With r2SCAN+rVV10, we obtain for a supported 4-atom Re cluster on adsorbate-free C54-TiSi2(001) (lowest flat-lying form) (remark: the thin slab distorts; the surface is metastable, as it has a lower form) a d_min(Re-Re) in the cluster of 2.43 Å, a shortest bond length to surface Si of 2.37 Å, a net Bader charge of the cluster of -2.29 e, a net spin magnetization of the cluster by Hirshfeld partitioning of 0.0 Bohr magnetons and a binding energy of the cluster to the surface, relative to the free cluster in the same frozen geometry (positive if bound) of 15.64 eV.
Calculations on the Re_6 cluster on the clean wurtzite ZnO(10-10) surface (lowest heaped or upright form) with r2SCAN+rVV10 yield a d_min(Re-Re) in the cluster of 2.26 Å, a shortest bond length to surface O of 2.01 Å, a net Bader charge of the cluster of 1.34 e, a net spin magnetization of the cluster by Hirshfeld partitioning of 2.0 Bohr magnetons and a binding energy of the cluster to the surface, relative to the free cluster in the same frozen geometry (positive if bound) of 9.13 eV.
Calculations on Re_6 cluster on the clean ZrN(100) surface (lowest flat-lying form) with r2SCAN+rVV10 (remark: the flat form isn't level) yield a d_min(Re-Re) in the cluster of 2.36 Å, a shortest bond length to surface N of 1.98 Å, a net Bader charge of the cluster of -1.36 e, a net spin magnetization of the cluster by Hirshfeld partitioning of 0.3 Bohr magnetons and a binding energy of the cluster to the surface, relative to the free cluster in the same frozen geometry (positive if bound) of 16.37 eV.
Calculations on rhenium cluster (n = 6) on a monolayer WS2 support (lowest flat-lying form) with r2SCAN+rVV10 yield a d_min(Re-Re) in the cluster of 2.27 Å, a shortest bond length to surface S of 2.26 Å, a net Bader charge of the cluster of 1.26 e, a net spin magnetization of the cluster by Hirshfeld partitioning of 2.4 Bohr magnetons and a binding energy of the cluster to the surface, relative to the free cluster in the same frozen geometry (positive if bound) of 5.09 eV.